Computed values

formula	symmetry	case	theory	remark	result
ordered Hf0.5Zr0.5O2	Pc	W interstitial (W_i), ordered alloy, at the energy minimum of the migration path	HSE06	a rival form or path lies close; not checked against measurements	relaxation volume for q = +2, EF at the VBM 16.4 Å³; V_rel (q = +2, EF = CBM) 19.9 Å³
polar orthorhombic (Pca21) HfO2 with Sn on 12.5% of the cation sites	-	zero stress, single Hf28Sn4O64 SQS, single domain, axis 1 ∥ long axis, axis 3 ∥ P (fluorite reference)	LDA	not checked against measurements	d33 -3.1 pm/V; d31 -3.5 pm/V; d32 -1.3 pm/V; d15 -2.7 pm/V; d24 5.8 pm/V; d33,f piezo coefficient of a clamped thin film (c-axis direction) -4.49 pm/V
Si(100)-(2×1):H, one H per surface dimer atom	-	reaction Si-H* + SiHCl3 → Si-SiHCl2* + HCl (ligand exchange on a hydrogen-ended surface), surface supercell of 1.18 nm²	transition-state theory on HSE06-D3(BJ)//r²SCAN+rVV10	not checked against measurements	log10 of the rate in s⁻¹ per unoccupied site for gas-phase reactant at 1 Torr crossing the barrier at 100 °C -18.1; log10 of the rate in s⁻¹ per unoccupied site for gas-phase reactant at 1 Torr crossing the barrier at 200 °C -13.9; log10 of the rate in s⁻¹ per unoccupied site for gas-phase reactant at 1 Torr crossing the barrier at 300 °C -11.1; log10 of the rate in s⁻¹ per unoccupied site for gas-phase reactant at 1 Torr crossing the barrier at 400 °C -9.2; log10 k_ads→TS (k in s⁻¹) at 100 °C -12.0; log10 k_ads→TS (k in s⁻¹) at 200 °C -6.8
monoclinic β-Ga2O3 (C2/m) with 1.67% of the Ga atoms replaced by Al (6.3×10²⁰ cm⁻³)	-	uncharged dopants in a regular array, each next to 6 oxygen atoms, r2SCAN lattice as before doping, mirror-only site symmetry, SOC ignored	LAK on r²SCAN geometries	not checked against measurements; another form is close in energy, and other methods may prefer it	relative conduction band velocity at EF assuming one electron per dopant (doped over undoped, with the dopant-array band-folding correction) 0.99; spectral weight of the unfolded conduction band at the level corresponding to one electron per dopant 100 %; site-projected CB weight on Al (at the filling level for 1 electron/dopant) 0.3 %; projected weight of the undoped conduction band on the atom to be replaced, at the level one electron per dopant would reach 0.9 %